First-principles data

compound  system  method  remark  most stable charge state [e]
an extra Cu atom in amorphous SiBCN with 8% H  Fermi level at mid-gap  PBEsol on r2SCAN geometries  not checked against measurements; the glass is a bond-switching model; no lower charge was tried; the guest binds to a flaw of the glass in some cells  -1